{"compound": "K2NiF4-type Ba₂SnO₄", "system": "Ba-on-Sn antisite", "method": "r²SCAN with HSE06 band edges", "charge-state transition level (-1/-2) referenced to the VBM [eV]": 2.33, "charge-state transition level (-1/-2) under the CBM [eV]": 2.04}
{"compound": "h-YInO₃", "system": "Cl on the O site, site 6c at 0.36 0 0.44", "method": "DFT-HSE06", "charge-state transition level (+1/0) referenced to the VBM [eV]": 3.56, "charge-state transition level (+1/0) under the CBM [eV]": 0.03}
{"compound": "As₂Se₃", "space_group": "P-1", "system": "P on the Se site, site 2i at 0.23 0.38 0.24", "method": "DFT-HSE06", "charge-state transition level (+1/0) referenced to the VBM [eV]": 0.49, "charge-state transition level (+1/0) under the CBM [eV]": 1.41, "charge-state transition level (0/-1) referenced to the VBM [eV]": 1.01, "charge-state transition level (0/-1) under the CBM [eV]": 0.89}
{"compound": "Cs₃B₆H₁₂Se₄Br", "space_group": "P6₃mc", "system": "F on the Se site, site 6c at 0.23 0.77 0.6", "method": "DFT-HSE06", "charge-state transition level (+1/-1) referenced to the VBM [eV]": 2.01, "charge-state transition level (+1/-1) under the CBM [eV]": 3.61}
{"compound": "α-Zn₂V₂O₇", "system": "Pm on the Zn site", "method": "r²SCAN with HSE06 band edges", "remark": "further charges may be stable; 4f levels left out", "charge-state transition level (+1/0) referenced to the VBM [eV]": 2.99, "charge-state transition level (+1/0) under the CBM [eV]": 1.04}
{"compound": "Cu₃P₄S₃Br₃", "space_group": "Pnma", "system": "Cu vacancy, site 8d at 0.18 0.02 0.47", "method": "DD-RSH-CAM", "charge-state transition level (0/-1) referenced to the VBM [eV]": 1.28, "charge-state transition level (0/-1) under the CBM [eV]": 2.38}
{"compound": "15R-ZnS", "space_group": "R3m", "system": "Fe on the Zn site, site 3a at 0 0 0.27", "method": "DFT-HSE06", "charge-state transition level (+1/0) referenced to the VBM [eV]": 0.60, "charge-state transition level (+1/0) under the CBM [eV]": 2.82, "charge-state transition level (0/-1) referenced to the VBM [eV]": 3.25, "charge-state transition level (0/-1) under the CBM [eV]": 0.18, "observed": "ZnS (phase not stated): defect level above the valence band = 1.75 eV (for Fe, single donor (0/+))"}
{"compound": "CrVO4-type InPO₄", "system": "In interstitial", "method": "DFT-HSE06", "charge-state transition level (+3/+1) referenced to the VBM [eV]": 3.09, "charge-state transition level (+3/+1) under the CBM [eV]": 1.37}